With GGA-PBEsol, we obtain for rhombohedral Cu2Al5 [R-3m, #166] a density of states within about 0.4 eV of the Fermi level of 0.352 states/eV per atom.
With optB88-vdW, we obtain for tetragonal Ca2RhN2 [I4/mmm, #139] (remark: without LO-TO splitting) a highest zone-center phonon frequency of 724 cm-1.
With r²SCAN, we obtain for an orthorhombic BaPd2Al5(010) slab [Immm, #71] (thickness t = 18.3 Å) a surface energy of 1.15 J/m2.
With r²SCAN, we obtain for a tetragonal PtAg(110) slab [P4/nmm, #129] (thickness t = 3.9 Å) (remark: doubtful) a density of states within about 0.2 eV of the Fermi level of 1.019 states/eV per atom.
Calculations on a neutral missing Pd atom in CuPt-type PdAg (32-site supercell) with r²SCAN yield a mean outward shift of the defect site's first shell of neighbours of -0.024 Å and a largest shift of a host atom of 0.046 Å.
Calculations on trigonal SrCaAu2Zn2 [P-3m1, #164] with PET-MAD-S 1.6 (machine-learned potential) yield a formation energy of -0.63 eV/atom.
Calculations on a tetragonal Ba3Ni2O6(101) slab [I4/mmm, #139] (thickness t = 7.6 Å) with r²SCAN yield a largest spin moment on one atom of 1.751 μB.
With GGA-PBEsol, we obtain for hexagonal Hf5Ge3 [P63/mcm, #193] a density of states within about 0.4 eV of the Fermi level of 0.496 states/eV per atom.
Calculations on neutral C at an interstitial site in orthorhombic ScZnGaAl [Pmmm, #47] (32-site supercell) with r²SCAN yield a density of states within about 0.4 eV of the Fermi level of 0.290 states/eV per atom.
Calculations on substitutional Cu on the W site in scheelite SrWO4 (1 out of 8) with HLE16 yield a net spin moment of the cell of 4.998 μB and a largest spin moment on one atom of 0.956 μB.
With r²SCAN, we obtain for In2Ga6As2Bi5Sb [Fmm2] a mean distance from Bi to its 4 nearest neighbours of 2.768 Å.
Calculations on the (10-10) surface of Mg5Zn [R32] (6.2 Å film) with HISS yield a density of states within about 0.2 eV of the Fermi level of 0.330 states/eV per atom.
With MGGAC, we obtain for KRbCdSiS4 [I222] a mean electron effective mass of 0.45 m_e.
Calculations on tetragonal Pd9GaSn2 [P4/mmm, #123] with HISS yield an elastic constant C33 of 217.7 GPa, an elastic constant C44 of 72.52 GPa and a Poisson's ratio (Hill average) of 0.352.
Calculations on neutral antisite Rh on the Lu sublattice (8-fold site) in hexagonal Lu5Rh3 [P63/mcm, #193] (32-atom supercell, Rh-rich conditions) with MACE-MPA-0 (machine-learned potential) yield a formation energy of -0.80 eV.
With HSE, we obtain for rhombohedral KLuO2 [R-3m, #166] a calculated smallest direct gap of 5.376 eV.
With GGA-PBEsol, we obtain for substitutional Ga on the Al site (12-fold site) in tetragonal CaRhAl5 [P4/mmm, #123] (1 out of 20) a substitution energy of -0.22 eV.
With r2SCAN+rVV10, we obtain for a hexagonal LaNi2Ga(10-10) slab [P63/mmc, #194] (thickness t = 3.6 Å) (remark: doubtful: it includes the strain energy of another functional's geometry) a surface energy of 1.74 J/m2.
With r²SCAN, we obtain for a neutral Ba vacancy in Ba2Zr3O8 [C2/m] (26-atom cell) a mean outward shift of the defect site's first shell of neighbours of 0.173 Å and a largest shift of a host atom of 0.298 Å.
With r²SCAN, we obtain for substitutional Ca on the Sr site in tetragonal SrZnSb2 [P4/nmm, #129] (1 out of 8) a substitution energy of 0.33 eV.
With r²SCAN, we obtain for a trigonal CaMg2AsSb(11-20) slab [P3m1, #156] (thickness t = 11.2 Å) a calculated band gap of 1.43 eV.
Calculations on tetragonal YTi2Rh3 [P4/mmm, #123] with r2SCAN+SOC yield a calculated band gap of 0.00 eV.
Calculations on an orthorhombic TaWMo2(010) slab [Immm, #71] (thickness t = 4.5 Å) with rMS-RPBEl yield a density of states within about 0.2 eV of the Fermi level of 1.322 states/eV per atom.
Calculations on a tetragonal Ta3NbMn2(110) slab [P4/mmm, #123] (thickness t = 8.7 Å) with r²SCAN yield a calculated band gap of 0.00 eV.